DFT results

CsC in Pnma; HSE06 (remark: doubtful: the cell isn't fully relaxed); calculated smallest direct gap: 4.311 eV
Tl2ZrCl4Br2 in C2/m; PBEsol; calculated smallest direct gap: 2.964 eV
ordered Ga0.75Al0.25P0.25Sb0.75, (11-20) surface slab, thickness ≈ 8 Å, indices referred to the ordered cell, Bi substituted for the outermost Sb; HSE06; calculated smallest direct gap: 1.655 eV
LiC2HO2 (010) surface in P-1, 4.7 Å thin film; r2SCAN; calculated smallest direct gap: 3.401 eV